First-principles data

r2SCAN+rVV10 run on BaTiO3(001) thin-film capacitor (polar tetragonal P4mm phase) with VN(001) electrodes at zero bias (short circuit), 16 cation planes thick, ending in TiO2 below and BaO above, rock-salt VN strained to fit the film, abrupt single-domain model, polarized toward the top interface, at the interface that the polarization points away from (remark: not checked against measurements) finished: areal density of contacts from the film's Ti to the electrode's V = 25.4 per nm², shortest length of contacts from the film's Ti to the electrode's V = 2.94 Å, mean length of contacts from the film's Ti to the electrode's V = 2.94 Å